formula; system; method; remark; energy of adsorption of the unreacted species (exothermic taken as negative) [eV]; reaction energy after byproduct desorption, relative to the separated reactants [eV]; ΔE (separated reactants → adsorbed products, before desorption) [eV]; E_des of the gas-phase product [eV]
SiO₂(101) (α-cristobalite, 4.9 single silanols/nm²); "reaction O-WCl5* + NH3 → O-WCl4(NH2)* + HCl (co-reactant's ligand exchange; following O-H* + WCl6 → O-WCl5* + HCl; the grafted W is bonded to one O of the surface), 1.63 nm² supercell"; rev-vdW-DF2//r2SCAN+rVV10; not checked against measurements; -0.69; -0.07; -0.30; 0.23